First-principles data

Crystal & Symmetry & Functional & Remark & Mixing enthalpy with respect to P-62m CuCoAl and P-62m TaCoAl [meV atom⁻¹] \\
\hline
intermetallic Ta$_2$CuCo$_3$Al$_3$ & Amm2 & PBEsol & doubtful: the cell and its end members may not have kept one structure & -3.386 \\